Simulation summary

- H4 Pt1 Rb2 [P4$_{2}$/mnm, tetragonal], neutral vacancy on the Pt sublattice, 56-atom supercell, referenced to the pure elements: DFT (PBEsol) formation energy E$_{f}$ 2.82 eV